First-principles data

- Pb3TaTi2O9 (P-3m1): MACE-MPA-0 (machine-learned potential) energy of formation -2.40 eV per atom
- In3Ga3PAs5 (R3): vdW-DF2 energy of formation -0.23 eV per atom